Calculated properties

Q: What does ωB97M-V/SMD//B3LYP-D4 give for the second transition state in the aqueous cleavage of the Si-Si bond of Si(OH)3-Si(GeH3)3 (a cluster model of SiGe) by HF2⁻ (3 further explicit waters, etchant at 1 mol/L, associative path; at this point: Si-Si breaks) (remark: the vibrations don't confirm a saddle)?
A: The Si-Si Wiberg bond order (bond to the leaving group) is 0.33, the intrinsic atomic orbital charge on the central Si is 1.85 e and the intrinsic atomic orbital charge on the leaving Si is -0.37 e.

Task: estimate the r²SCAN result for an In atom (with a share of the trapped electrons; neighbours O at 2.18, 2.20, 2.23 and 2.27 Å; nearest metal Ga at 2.64 Å; 2.55 Å from the defect) at interstitial H (charge -1; as a hydroxyl; nearest metals In at 2.6 Å, In at 2.8 Å, In at 2.8 Å, In at 2.8 Å and Ga at 2.8 Å) in a-InGaO (In:Ga = 2:1) (remark: not checked against measurements; a learned potential made the glass; metals trap two of the electrons, and in HSE06 such forms are almost never as stable as charge +1; includes a lasting rearrangement of the glass; without the cell's charged background, about 0.2 eV higher per unit of positive charge; with the core hole its sign may differ).
Answer: initial-state In 1s binding-energy shift (relative to its element's mean in the defect-free film) 0.60 eV and initial-state In 1s binding-energy shift (relative to the same atom without the defect) 0.56 eV

Q: What does r²SCAN give for an added Cl atom (bonded to 1 Ta at 2.48 Å and 2 Hf at 2.52 to 2.56 Å; 2.2 Å into the monoclinic HfO2(001) from the electrode's outer plane) at Cl on O's site (2.2 Å into the monoclinic HfO2(001) from the electrode's outer plane) in a stack of TaN(001)/m-HfO2(001)/TaN(001) stack (remark: one small model of the interface; the stack has a lower, rebuilt form)?
A: The Bader charge of Cl (ground state) is -0.77 e and the gain of electrons on the atom with a core hole (in the bands within about 1 eV of the Fermi level) is 0.04.

Q: What does BEEF-vdW on rescaled rev-vdW-DF2 geometries give for the Cu(100) surface bearing a layer of atomic N (5.1 N atoms/nm²) (remark: the same calculation in rev-vdW-DF2 missed its lab check on pure metals; metastable, as a structure with two adatoms bonded lies lower)?
A: The mean adsorption energy per N atom (N taken from gaseous NH3 minus 3/2 H2, negative if exothermic) is 1.57 eV.

Q: What does HSE06 give for near-interfacial H_i defect in an a-La2O3/a-SiO2 stack (1.8 Å into the amorphous La2O3 from interface 2, bonded to 1 O at charge +1, bonded to 3 La at charge -1) (remark: one site in one model)?
A: The net spin moment (charge state +1) is 0.00 μB, the length of the H atom's shortest bond, to O (charge state +1) is 0.960 Å and the intrinsic atomic orbital (IAO) charge of the H atom (charge state +1) is 0.35 e.

Task: estimate the ωB97X-D3(BJ) result for NbH2Cl3 + BH3 → NbH3Cl2 + BH2Cl (gas-phase ligand exchange).
Answer: reaction entropy at 298 K and 1 bar 6.5 J/(mol K) and zero-point contribution to the reaction enthalpy 1.5 kJ/mol

Q: What does HSE06 give for fluorine substituting for oxygen in amorphous indium gallium zinc oxide (In:Ga:Zn = 5:1:6) (at an O site originally bonded to Ga at 1.84 Å, In at 2.06 Å, In at 2.16 Å) (remark: a learned potential made the glass; not checked against measurements; one site in one model; one of its charges may have a lower form; includes a lasting rearrangement of the glass)?
A: The transition level below conduction band (+1/-1) is -0.93 eV.

Q: What does harmonic transition-state theory on RPBE//rev-vdW-DF2 give for the reaction TiCpCl3* → TiCpCl2* + Cl* on Al-terminated Al3Ti(110) precovered with 7.1 CH3 per nm² (1.4 nm² cell) (remark: an adsorbed state may be short-lived; the layer has a lower arrangement that the search missed; the saddle has no imaginary mode on a rigid slab; the program warned about an electronic state; the search may have missed a lower arrangement of the layer; the layer is metastable; may be too fast, as any rise to the separated fragments isn't counted; the reactant is unbound in this method, so this means little)?
A: The log10 of the forward rate constant in s⁻¹ (200 °C) is -4.0, the log10 of the forward rate constant in s⁻¹ (300 °C) is -1.1 and the log10 of the forward rate constant in s⁻¹ (400 °C) is 1.0.

Task: estimate the PBEsol result for one Al adatom at the A step of Re(0001), the step with a square microfacet.
Answer: energy at the step's foot relative to the terrace -1.105 eV

Q: What does r2SCAN molecular dynamics give for one impact of a neutral 50 eV Ar atom on reconstructed bare β-Si3N4(0001) (incident along the normal, aimed at a point 0.1 Å from the middle of the widest gap between the top atoms, on a line that passes 0.24 Å from N 1.7 Å below the top and 1.54 Å from Si 1.9 Å below the top, slab at 0 K, depths below the host's highest atom, negative above it) (remark: the slab is thin for this impact; one trajectory, not a mean)?
A: The depth of the projectile (at 38.7 fs) is 2.15 Å, the depth of the projectile (at 83.9 fs) is 3.37 Å, the depth of the projectile (at 150.9 fs) is 1.56 Å, the depth of the projectile (at 201.3 fs) is -0.51 Å and the depth of the projectile (at 229.1 fs) is -1.73 Å.

Task: estimate the HSE06 result for a complex of a Nb-for-Hf substitution and a Si-for-Hf substitution in m-hafnium oxide (charge 0, spin 1/2, about C1 symmetry, nucleus: O with 3 Hf at 2.11 to 2.24 Å and 1 Nb at 2.21 Å, 2.21 Å from the atom with the most spin).
Answer: isotropic ¹⁷O hyperfine coupling a 0.48 MHz, axial ¹⁷O hyperfine coupling b (A∥ = a + 2b) -3.96 MHz, quadrupole coupling eQVzz/h of ¹⁷O -1.06 MHz, field-gradient asymmetry η 0.53, net spin on the atom (in its Voronoi cell) 0.032 electrons and net p spin on the atom (in its PAW sphere) 0.008 electrons

Q: What does BEEF-vdW on rev-vdW-DF2 geometries give for an ordered monolayer of the carboxylic acid C12H22O2 (R-COOH → RCOO* + ½ H2, R = undec-10-enyl) on unmodified platinum (111) (3.75 molecules per nm², 1 per cell) (remark: not checked against measurements)?
A: The reaction energy per molecule (from the uncoated surface and the gas, negative if favourable) is -0.67 eV and the work function of the uncoated surface is 5.92 eV.